First-principles data

When the aqueous cleavage of the B-O bond of B(OH)2-OB(OH)2 (a cluster model of B2O3) by HF2⁻ (3 further explicit waters, etchant at 1 mol/L, associative path) is calculated with PBE0-D3(BJ)/SMD//B3LYP-D4 (remark: this method missed its lab check; the change with temperature is unreliable), the log10 of the Eyring rate constant per bond (s⁻¹) at 80 °C and 1 M etchant is 3.8. When gaseous Ta(OMe)5 (name: pentamethoxotantalum) is calculated with PBE0-D3(BJ)//ωB97X-D3(BJ) (remark: not checked against measurements), the ionization energy without geometry relaxation is 9.22 eV and the IP_ad is 8.08 eV. We ran CCSD(T)//PBE0-D3(BJ) on the gas-phase reaction In(OtBu)3 + NH3 → In(NH2)(OtBu)2 + tBuOH (remark: not checked against measurements) and found that its 298 K reaction enthalpy is 29.3 kJ mol⁻¹. When an O atom (bonded to 2 In and 2 Zn; 3.76 Å from the defect) at an O vacancy (charge 0; the missing O was bonded to 1 In and 3 Zn; nearest metals In at 1.5 Å, Zn at 1.7 Å, Zn at 2.4 Å, Zn at 2.4 Å and In at 3.4 Å) in amorphous In-Zn oxide (In:Zn = 1:1) is calculated with LAK on r2SCAN geometries (remark: such values missed their lab check; a learned potential made the glass), the C_Q(¹⁷O) is 3.14 MHz. We ran HSE06 + Boltzmann transport with a constant mean free path on C14 Os2Zr (r2SCAN-optimized geometry) (remark: not checked against measurements) and found that its transverse ordinary magnetoresistance Δρ/ρ0 (three-axis mean, B × mean free path = 100 T·nm) is 2.5 %, its transverse ordinary magnetoresistance Δρ/ρ0 (three-axis mean, B × mean free path = 1000 T·nm) is 71 %, its three-axis-averaged longitudinal orbital magnetoresistance at Bλ = 100 T·nm is 1.4 % and its three-axis-averaged longitudinal orbital magnetoresistance at Bλ = 1000 T·nm is 30 %. We ran r2SCAN+rVV10 on an antiparallel bilayer of WSe2 in AbA CbC stacking (stacking listed bottom to top, anions in uppercase) (remark: not checked against measurements) and found that its total energy minus that of the AbA BaB stacking sequence is 22.82 meV per unit cell. We ran rev-vdW-DF2 on the sublimation Li2(hmds)2(C4H10O)2(s) → Li2(hmds)2(C4H10O)2(g) (C4H10O has SMILES CCOCC) (molecular crystal, space group P-4n2, 2 formula units per primitive cell) (remark: this method missed its lab check on differences between like compounds; this functional's sublimation energies depend on the pseudopotentials) and found that its ΔE_sub (static, no vibrations) is 153.3 kJ mol⁻¹, its molar enthalpy of sublimation at T = 298 K, taken as the electronic sublimation energy minus 2RT is 148.3 kJ mol⁻¹, its intermolecular cohesive energy (molecules fixed in their crystal conformation) is 159.0 kJ mol⁻¹ and its intramolecular energy change on going from the crystal conformation to the relaxed gas-phase conformation is -5.7 kJ mol⁻¹. We ran ωB97X-D3(BJ) on gaseous SiH(OEt)2 (name: diethoxohydridosilicon) and found that its Hirshfeld charge q(Si) is 0.33 e, its charge from Hirshfeld population analysis on the lone H bound to the central Si is -0.07 e, its Hirshfeld charge on each ethoxo ligand is -0.13 e, its Hirshfeld spin density on Si is 0.71, its Hirshfeld spin on the terminal H bound directly to the central Si is 0.09 and its Hirshfeld spin population on each ethoxo ligand is 0.1.